DFT results

Crystal, Space group, Method, Mean nearest-neighbour (NN) distance of gallium for a coordination number of 10 [angstrom]
RuAlGa, Fdd2, HSE06, 2.648